First-principles data

- SnPd₄Mg₂Sb in No. 166: DFT-r2SCAN states at the Fermi level 0.34 per eV per atom
- In₃Mg₂Sr in No. 194: DFT-r2SCAN states at the Fermi level 0.48 per eV per atom
- Ru₃ScY₂ in No. 65: DFT-r2SCAN states at the Fermi level 0.68 per eV per atom
- Y₄La₇Ca in No. 2: DFT-r2SCAN states at the Fermi level 1.05 per eV per atom
- La2MnCo2 in Immm: DFT-r2SCAN states at the Fermi level 0.80 per eV per atom
- RhSi in No. 14: DFT-r2SCAN states at the Fermi level 0.074 per eV per atom
- MgCa₅Sr₂ in No. 139: DFT-r2SCAN states at the Fermi level 1.28 per eV per atom
- Ti2Pd9Pt in P4/mmm: DFT-r2SCAN states at the Fermi level 0.70 per eV per atom
- FeRuIr3 in C2/m: DFT-r2SCAN states at the Fermi level 0.79 per eV per atom
- TiTaB4 in Immm: DFT-r2SCAN states at the Fermi level 0.23 per eV per atom
- AlNiTa in No. 38: DFT-r2SCAN states at the Fermi level 0.77 per eV per atom
- In₃Sc₉O₂ in No. 164: DFT-r2SCAN states at the Fermi level 0.57 per eV per atom
- BaGd2Mn2O7 in P42/mnm: r2SCAN+U states at the Fermi level 0.089 per eV per atom
- PdFe₄Ti in No. 216: DFT-r2SCAN states at the Fermi level 0.87 per eV per atom
- ordered Ba₀.₇₅Sr₀.₂₅Au in No. 229: DFT-r2SCAN states at the Fermi level 0.76 per eV per atom
- Ca3Ga2Ge2 in C2/m: DFT-r2SCAN states at the Fermi level 0.29 per eV per atom